| Compound | Symmetry | Method | Result |
|---|---|---|---|
| LaCeVN4 | Cmcm | DFT-r2SCAN | worst-axis resistivity scaling figure of merit ρ0 × λ 154 ×10⁻¹⁶ Ω m² |
| tetragonal VNiIr₂ intermetallic | P4/mmm | DFT-r2SCAN | worst-axis resistivity scaling figure of merit ρ0 × λ 9.12 ×10⁻¹⁶ Ω m²; transport spin polarisation -28 % |
| tetragonal La₂Rh₃InGe₄ (lanthanum rhodium indium germanide) | P4̄m2 | DFT-r2SCAN | worst-axis resistivity scaling figure of merit ρ0 × λ 32.6 ×10⁻¹⁶ Ω m² |
| tetragonal RbRhIrSb₂ (rubidium rhodium iridium antimonide) | I4̄m2 | r2SCAN+rVV10 | worst-axis resistivity scaling figure of merit ρ0 × λ 90.1 ×10⁻¹⁶ Ω m² |
| monoclinic SrMg₃Sn₂ intermetallic | C2/m | DFT-r2SCAN | worst-axis resistivity scaling figure of merit ρ0 × λ 186 ×10⁻¹⁶ Ω m² |
| CaMgPtSn | Cmc21 | DFT-r2SCAN | worst-axis resistivity scaling figure of merit ρ0 × λ 25.0 ×10⁻¹⁶ Ω m² |
| monoclinic La₄Ni₂Zn₃ intermetallic | P2/m | DFT-r2SCAN | worst-axis resistivity scaling figure of merit ρ0 × λ 25.7 ×10⁻¹⁶ Ω m² |
| orthorhombic Cu₂CrF₆ (copper chromium fluoride) | Pnnm | r2SCAN+U | worst-axis resistivity scaling figure of merit ρ0 × λ 716 ×10⁻¹⁶ Ω m²; transport spin polarisation 100 % |
| hexagonal Ca₄RhCuZn₂ intermetallic | P6̄m2 | r2SCAN+rVV10 | worst-axis resistivity scaling figure of merit ρ0 × λ 19.6 ×10⁻¹⁶ Ω m² |
| monoclinic Ba₂MgGa₂ intermetallic | C2/m | DFT-r2SCAN | worst-axis resistivity scaling figure of merit ρ0 × λ 47.9 ×10⁻¹⁶ Ω m² |
| monoclinic Mg₈Ag₂Sn intermetallic | C2/m | DFT-r2SCAN | worst-axis resistivity scaling figure of merit ρ0 × λ 19.1 ×10⁻¹⁶ Ω m² |
| orthorhombic Lu₄Ni₁₃C₄ (lutetium nickel carbide) | Cmmm | DFT-r2SCAN | worst-axis resistivity scaling figure of merit ρ0 × λ 28.2 ×10⁻¹⁶ Ω m² |
| rhombohedral SrRuIr₂Ga₄ intermetallic | R3̄m | DFT-r2SCAN | worst-axis resistivity scaling figure of merit ρ0 × λ 74.0 ×10⁻¹⁶ Ω m² |
| tetragonal BaSc₄Al₅ intermetallic | P4/mmm | DFT-r2SCAN | worst-axis resistivity scaling figure of merit ρ0 × λ 63.2 ×10⁻¹⁶ Ω m² |
| tetragonal SrZn₂Ge₂ (strontium zinc germanide) | P4/nmm | DFT-r2SCAN | worst-axis resistivity scaling figure of merit ρ0 × λ 119 ×10⁻¹⁶ Ω m² |
| tetragonal La₂Ag₃Al₄Sn intermetallic | P4̄m2 | DFT-r2SCAN | worst-axis resistivity scaling figure of merit ρ0 × λ 33.2 ×10⁻¹⁶ Ω m² |